Computed values

[DFT (PBEsol)] B3N2As (space group I-4m2), pressurized to 7.5 GPa: computed smallest direct gap = 0.761 eV
[DFT (r2SCAN)] rubidium yttrium scandium selenide Rb2YScSe4 (space group P2/m), under uniaxial strain of +2.4% in the [001] direction (remark: without LO-TO splitting): highest zone-center phonon = 246 cm⁻¹